At the r2SCAN meta-GGA level, Ti2Ni2Pd2InAl [P-4m2] shows an interband contribution to ε2 at 0.5 eV of 56, an interband contribution to ε2 at 0.75 eV of 44, an interband contribution to ε2 at 1 eV of 29, an interband contribution to ε2 at 1.25 eV of 18, an interband contribution to ε2 at 1.5 eV of 17 and an interband contribution to ε2 at 2 eV of 18. At the r2SCAN meta-GGA level, ZnPt2O6 [P-31m] shows an interband contribution to ε2 at 0.5 eV of 30, an interband contribution to ε2 at 0.75 eV of 15, an interband contribution to ε2 at 1 eV of 5.7, an interband contribution to ε2 at 1.25 eV of 1.5, an interband contribution to ε2 at 1.5 eV of 2.1 and an interband contribution to ε2 at 2 eV of 2.2. According to r2SCAN meta-GGA, Zr9Mo4B [P63/mmc] has an interband contribution to ε2 at 0.5 eV of 96, an interband contribution to ε2 at 0.75 eV of 66, an interband contribution to ε2 at 1 eV of 50, an interband contribution to ε2 at 1.25 eV of 40, an interband contribution to ε2 at 1.5 eV of 37 and an interband contribution to ε2 at 2 eV of 30. According to r2SCAN meta-GGA, BaZnIn2Al [I-4m2] has an interband contribution to ε2 at 0.5 eV of 52, an interband contribution to ε2 at 0.75 eV of 20, an interband contribution to ε2 at 1 eV of 17, an interband contribution to ε2 at 1.25 eV of 17, an interband contribution to ε2 at 1.5 eV of 19 and an interband contribution to ε2 at 2 eV of 26.